Calculated properties

The phosphorus–fluorine complex (P_Si–F_O) in zircon-type hafnium silicate (charge 0, atom: F with 2 Hf at 2.06 to 2.20 Å and 2 O at 2.38 to 2.46 Å, part of the defect) was studied in DFT-r2SCAN, where its QTAIM atomic charge of F in the ground state equals -0.75 e.
An F atom (bonded to La of the surface; accepting 3 H bonds from O) of reacted XeF2 (split into Xe (with no bond to the surface) and 2 × F (on La)) on hydroxylated hexagonal La2O3(0001) surface at a coverage of 10.0 OH nm⁻² (adsorbed at an areal density of 0.83/nm²) was studied in r2SCAN on r2SCAN+rVV10 geometries (remark: one of several forms of this termination; the surface is metastable, as it has a lower form; other products may be lower), where its Q_Bader of F (ground state) equals -0.82 e.
A surface F atom (bonded to Si, and to Hf of the adsorbate; level with the adsorbate-free surface's top heavy atom) beside intact adsorbed HfCl4 on β-Si3N4(0001) surface with 6.0 F and 6.0 NH per nm² (adsorbed at an areal density of 0.67/nm²) was studied in r2SCAN on r2SCAN+rVV10 geometries, where its Q_Bader of F (ground state) equals -0.88 e and its Bader charge of F with the core hole (hole charge included) equals -0.08 e.
Within r2SCAN on r2SCAN+rVV10 geometries, an F atom (bonded to Zn of the surface; accepting an H bond from O) of reacted NF3 (split into NO (with O from the slab, on O) and 3 × F (on Zn)) on hydroxylated wurtzite ZnO(0001), with 5.6 bridging OH per nm² (coverage 0.92 per nm²) (remark: the slab has an unscreened polarization field; other products may be lower) is found to have a Q_Bader of F (ground state) of -0.79 e, a Bader charge of F with the core hole (hole charge included) of -0.04 e and a core-hole-induced increase in the adsorbate's Bader electron count (overestimates CT) of 0.20.
An F atom (bonded to Ti of the surface) of reacted SiF4 (split into F3Si (on O and Ti) and F (on Ti)) on clean anatase TiO2(101) (adsorbed at an areal density of 0.86/nm²) was studied in r2SCAN on r2SCAN+rVV10 geometries (remark: other products may be lower), where its Q_Bader of F (ground state) equals -0.61 e, its Bader charge of F with the core hole (hole charge included) equals 0.04 e and its core-hole-induced increase in the adsorbate's Bader electron count (overestimates CT) equals 0.33.
A surface F atom (bonded to Al; 0.1 Å below the adsorbate-free surface's top heavy atom; one of 4 alike) beside intact adsorbed Hf(NMe2)4 on F/AlN(0001) at θ = 0.75 F per surface Al (adsorbed at an areal density of 1.00/nm²) was studied in r2SCAN on r2SCAN+rVV10 geometries (remark: the slab has an unscreened polarization field; partly dissociated, with a bond stretched by over 18%; a bond of the surface opens), where its Q_Bader of F (ground state) equals -0.86 e, its Bader charge of F with the core hole (hole charge included) equals -0.02 e and its spread of the F 1s initial-state shifts across like atoms (highest minus lowest) equals 0.58 eV.
An F atom (bonded to N; one of 3 alike) of intact adsorbed NF3 on OH-terminated m-HfO2(001) (7.6 bridging OH nm⁻²) (adsorbed at an areal density of 0.95/nm²) was studied in r2SCAN on r2SCAN+rVV10 geometries (remark: at best metastable, as a reacted form is lower), where its Q_Bader of F (ground state) equals -0.28 e and its spread of the F 1s initial-state shifts across like atoms (highest minus lowest) equals 0.08 eV.
F trapped at a vacancy of V in VSi2 (space group P6222) (F next to 3 Si) was studied in DFT-r2SCAN, where its q_Bader(F) equals -0.96 e and its volume of the F atom's Bader basin equals 9.5 Å^3.
Within DFT-r2SCAN, the fluorine–aluminum complex (F_O–Al_Y) in cubic yttria (charge -1, on the Y site with 6 O at 2.25 to 2.33 Å, atom: F with 3 Y at 2.26 to 2.38 Å and 2 O at 2.82 to 2.83 Å, part of the defect) is found to have a QTAIM atomic charge of F in the ground state of -0.85 e.